Computed values

PBEsol predicts that HgNa2Se2 in I4/mmm, no. 139 has a computed direct gap E_g,dir of 1.356 eV.